{"formula": "AlMo3", "sg": "Pm-3n", "case": "La diffusion via vacancies, replacing molybdenum, with a molybdenum-site vacancy as its partner", "xc": "r²SCAN", "La magnetic moment at the saddle point [μB]": 0, "relaxation volume ΔV_rel at the transition state [Å³]": 13.4, "minimum La-Mo distance at the transition state [Å]": 2.47, "minimum La-Al distance at the transition state [Å]": 2.82}